transition-state theory on ωB97M-V//r²SCAN+rVV10 predicts that the reaction O-[C3H9Si]* + TiI4 → O-TiI3* + [C3H9Si]I at a full inhibitor layer of (dimethylamino)trimethylsilane (bound by SiMe3(NMe2) + H* → SiC3H9* + C2H7N; 2.8 per nm²), less one molecule per cell, on a-SiO2 with a surface OH coverage of 4.1 per nm² (cell footprint 1.45 nm², gas pressure set to 10 Pa) (remark: not checked against measurements; one patch of a glass that a learned potential made; the slab has a lower form; with estimated vibrations) has a log10(k/s⁻¹) from the adsorbed state at 400 °C of -0.6.
transition-state theory on optB88-vdW//r²SCAN+rVV10 predicts that the reaction Mo(NMe2)4 → Mo(NMe2)3* + NMe2* (Mo(NMe2)4 = tetrakis(dimethylamido)molybdenum) on a-HfO2 with a surface OH coverage of 6.7 per nm² (cell footprint 1.19 nm², gas pressure set to 10 Pa) (remark: r2SCAN+rVV10 missed its lab check on sticking probabilities; a lower path may exist; a spin crossing wasn't calculated; a structure isn't fully relaxed; crowded by its periodic images; one patch of a glass that a learned potential made; other bonds change too; the path was followed in a higher electronic state; with estimated vibrations) has a log10(k/s⁻¹) from the adsorbed state at 250 °C of 1.0.
transition-state theory on rev-vdW-DF2//r²SCAN+rVV10 gives the reaction RuO4 → RuO3* + O* at a full inhibitor layer of octylphosphonic acid (bound by OctPO3H2 → PC8H18O3* + ½ H2; 5.4 per nm²) on clean Cu(111) surface (cell footprint 1.48 nm², gas pressure set to 10 Pa) (remark: not checked against measurements; a higher saddle may lie on the way; the inhibitors move aside, over an unknown barrier; with estimated vibrations) a log10(k/s⁻¹) from the adsorbed state at 250 °C of -10.6.
transition-state theory on optB88-vdW//r²SCAN+rVV10 predicts that the reaction MoCl5 → MoCl4* + Cl* at a full inhibitor layer of butanethiol (bound by BuSH → C4H9S* + ½ H2; 6.1 per nm²) on clean W(110) surface (cell footprint 1.48 nm², gas pressure set to 10 Pa) (remark: not checked against measurements; each molecule is taken to wait as the bound ion; from a constrained structure, not a true saddle; the adsorbed precursor is ionized, so this holds only at about one per cell; the inhibitors move aside, over an unknown barrier; the top may be a constrained point on the way into the layer; with estimated vibrations) has a log10(k/s⁻¹) from the adsorbed state at 400 °C of -16.4.